HfPt2S6 in No. 148, freestanding sheet, 2-layer slab; rVV10; mean electron effective mass: 0.99 m_e
ordered GaTe0.625Se0.375 in No. 6; r2SCAN+D3(BJ) (remark: doubtful); mean electron effective mass: 0.26 m_e
Ga3Al2AsNP3 in No. 20; r2SCAN; mean electron effective mass: 0.23 m_e
Cu4Mo3WO14 in P1; r2SCAN (remark: doubtful); mean electron effective mass: 4.82 m_e
HfZr2S3Se3 in No. 146; r2SCAN+rVV10; mean electron effective mass: 0.60 m_e
Fr2NiH4 in I4/mmm; HLE17; mean electron effective mass: 0.61 m_e
ScInAlN3 in No. 15; r2SCAN; mean electron effective mass: 0.67 m_e
LiBa3SrBi3O12 in No. 166; mBJ; mean electron effective mass: 0.46 m_e
Ca2Ag3AuGe2S8 in P2; BLYP; mean electron effective mass: 0.63 m_e
Na2CdSiSe4 in I-42m; TASK; mean electron effective mass: 0.50 m_e
VTeI in P21/m; rSCAN (remark: doubtful); mean electron effective mass: 1.98 m_e
CaMg5Se6 in No. 157; MS1; mean electron effective mass: 0.24 m_e
Y4N2Br3Cl3 in Cm; r2SCAN; mean electron effective mass: 1.38 m_e
Ga4AsP2Bi in No. 111; mBJ; mean electron effective mass: 0.11 m_e
Ba2CaTi3F18 in No. 71; PBEsol (remark: doubtful); mean electron effective mass: 7.94 m_e
MgCdHgS3 in Imm2; r2SCAN+rVV10+SOC; mean electron effective mass: 0.17 m_e
Ga2Al2S2Te3Se in No. 1; MS1; mean electron effective mass: 0.51 m_e
Zn2AlIn3Si2N8 in No. 5; SG4; mean electron effective mass: 0.20 m_e
CdBr2 in No. 166, freestanding sheet, 3-layer slab; HSE12s; mean electron effective mass: 0.30 m_e
K5LiAs2 in R-3m; HSE06; mean electron effective mass: 0.17 m_e
MgZrTiO5 in No. 12; PBEsol (remark: doubtful); mean electron effective mass: 3.05 m_e
Ge8S3Se3Te2 in No. 8; rVV10 (remark: doubtful); mean electron effective mass: 0.28 m_e
SrO3 in No. 41; LDA; mean electron effective mass: 1.14 m_e
In2Al3GaAs4Sb2 in No. 1; PBEsol (remark: doubtful: it relaxed to a cell whose proportions differ from the given one's by over 8%); mean electron effective mass: 0.05 m_e